Computed values

Q: What does HSE06 on r²SCAN geometries give for an H atom (of a hydroxyl; nearest O at 0.988 and 1.81 Å; its O has In at 2.06 Å (which has 5 O), In at 2.10 Å (6 O)) at interstitial H (charge +1; as a hydroxyl; nearest metals In at 2.6 Å, In at 2.6 Å, Ga at 2.8 Å, Zn at 3.1 Å and In at 3.1 Å) in amorphous InGaZnO4 of low density (5.53 g/cm³) (remark: such values missed their lab check, which had only other elements; a learned potential made the glass; includes a lasting rearrangement of the glass)?
A: The ²H quadrupolar coupling constant (C_Q) is 0.224 MHz and the quadrupole asymmetry parameter η is 0.07.

Task: estimate the DFT (r2SCAN) result for an H atom (neighbours Zn at 1.62 Å (which has 3 O), Zn at 1.76 Å (3 O), In at 2.20 Å (5 O); nearest O at 2.49 and 2.53 Å) at interstitial H (charge -1; as H on metal; nearest metals Zn at 1.6 Å, Zn at 1.8 Å, In at 2.2 Å, Zn at 2.6 Å and Zn at 3.4 Å) in In-Zn-O in the amorphous phase (In:Zn at. ratio 1:3) (remark: such values missed their lab check, which had only other elements; a learned potential made the glass; usually not the lowest form at this charge; includes a lasting rearrangement of the glass).
Answer: ²H quadrupolar coupling constant (C_Q) 0.064 MHz and quadrupole asymmetry parameter η 0.53

Task: estimate the DFT (r2SCAN) result for an H atom (of a hydroxyl; nearest O at 0.995 and 1.71 Å; its O has In at 2.17 Å (which has 6 O), In at 2.35 Å (6 O)) at interstitial H (charge +1; as a hydroxyl; nearest metals In at 2.4 Å, In at 2.4 Å, In at 2.8 Å, In at 2.9 Å and In at 3.3 Å) in glassy In2O3 (remark: such values missed their lab check, which had only other elements; a learned potential made the glass).
Answer: ²H quadrupolar coupling constant (C_Q) 0.206 MHz and quadrupole asymmetry parameter η 0.09

Task: estimate the HSE06 on r²SCAN geometries result for an H atom (neighbours Zn at 1.82 Å (which has 4 O), Zn at 1.83 Å (3 O), In at 2.23 Å (5 O); nearest O at 2.44 and 2.50 Å; H at 2.23 Å) at an O vacancy holding two H (charge 0; as two H on metals; the missing O was bonded to 1 In and 3 Zn; nearest metals Zn at 1.9 Å, Zn at 1.9 Å, In at 2.1 Å, Zn at 2.2 Å and In at 3.6 Å) in amorphous InGaZnO_x (In/Ga/Zn molar ratio 5/1/6) (remark: such values missed their lab check, which had only other elements; a learned potential made the glass).
Answer: ²H quadrupolar coupling constant (C_Q) 0.041 MHz and quadrupole asymmetry parameter η 0.70